With r²SCAN ΔSCF on r²SCAN+rVV10 geometries, we obtain for a Hf atom (in C8H20HfO4; bonded to 4 O, and to O of the surface) of reacted Hf(OEt)4 (split into C6H15HfO3 (on O) and C2H5O (on Si)) on a-SiO2 with OH coverage of 4.1 nm⁻² (at a coverage of 0.34/nm²) (remark: not checked against measurements; one small patch, and a learned potential made the glass; the surface is metastable, as it has a lower form; other products may be lower; less sure for a transition metal in a compound) a core-level Hf 4f7/2 binding-energy shift (relative to Hf bonded to 4 O in gaseous Hf(OEt)4) of -0.10 eV, an initial-state part of the Hf 4f7/2 shift (relative to Hf bonded to 4 O in gaseous Hf(OEt)4) of 0.46 eV and a final-state (screening) part of the Hf 4f7/2 shift (relative to Hf bonded to 4 O in gaseous Hf(OEt)4) of -0.56 eV.

With PBEsol ΔSCF on r²SCAN+rVV10 geometries, we obtain for a surface Hf atom (bonded to 6 O, and to O of the adsorbate; 3.2 Å below the adsorbate-free surface's top heavy atom) beside intact adsorbed EtCOOH on a-HfO2 with OH coverage of 6.7 nm⁻² (at a coverage of 0.84/nm²) (remark: its lab check passed, but had no case like this; one small patch, and a learned potential made the glass; less sure for a transition metal in a compound) a Hf 4f7/2 relative binding energy (substrate line set to zero) of 0.36 eV.